Calculated properties

| compound | symmetry | method | net spin moment [μB/atom] |
|---|---|---|---|
| Cr3GeC | Cmcm, no. 63 | DFT (r2SCAN) | 0.0 |
| CsBaP | F-43m | DFT (r2SCAN) | 0.0 |
| YInTe2 | R-3m, no. 166 | hybrid DFT (HSE06) | 0.0 |
| NiBe2B2 | Pmmn, no. 59 | DFT (PBE) | 0.0 |